DFT results

| formula | case | theory | remark | adsorption-induced vacuum level shift ΔE_vac (relative to the surface without adsorbate) [eV] |
|---|---|---|---|---|
| a-SiO2 with CH3 bonded to surface Si at 4.1 groups/nm² | reacted BCl3 (split into CH3BCl2 (with CH3 from the slab, with no bond to the surface) and Cl (on Si)), adsorption density 0.69 nm⁻² | r2SCAN on r2SCAN+rVV10 geometries | one small patch, and a learned potential made the glass; other products may be lower | 0.37 |
| hydroxylated alpha-phase Al2O3 (0001) with 15.3 × 10¹⁴ bridging OH groups per cm² | intact adsorbed ZrI4, adsorption density 0.73 nm⁻² | r2SCAN on r2SCAN+rVV10 geometries | - | 2.07 |
| hydroxylated m-HfO2(-111) slab with 2.3 singly coordinated and 2.3 bridge-bonded OH groups per nm² of surface | adsorbed product of the step O-H* + HfCp(NMe2)3 → O-Hf(C5H5)(NMe2)2* + HNMe2, adsorption density 0.76 nm⁻² | r2SCAN on r2SCAN+rVV10 geometries | the product may have lower forms | -0.51 |